With r²SCAN, we obtain for Cs₄BaCaCl₄IBr₃ (Amm2) (remark: doubtful: the cell and its end members may not have kept one structure) an enthalpy of mixing ΔH_mix from the Amm2 end members Cs₄Ca₂Cl₄IBr₃ and Cs₄Ba₂Cl₄IBr₃ of -3.809 meV atom⁻¹.